Computed values

| compound | case | theory | remark | result |
|---|---|---|---|---|
| bare monoclinic HfO2(-111) | ordered monolayer of the phosphonic acid C11H25O3P (R-PO(OH)2 → RPO3H* + H*, R = undecyl, H* on a surface anion), 4.58 molecules per nm², 2 per cell | rev-vdW-DF2 | a proton has passed between the heads, so the equation gives their average form | number of gauche bonds in the tails 0 per cell; mean number of bonds to the surface 1.5 per molecule; mean bond length from the molecule's O to the surface's Hf 2.16 Å |
| bare Cu(100) | ordered monolayer of the carboxylic acid C11H5F17O2 (R-COOH → RCOO* + ½ H2, R = 1H,1H,2H,2H-perfluorodecyl), 2.63 molecules per nm², 1 per cell | rev-vdW-DF2 | - | number of gauche bonds in the tails 0 per cell; mean number of bonds to the surface 3 per molecule; mean bond length from the molecule's O to the surface's Cu 2.07 Å |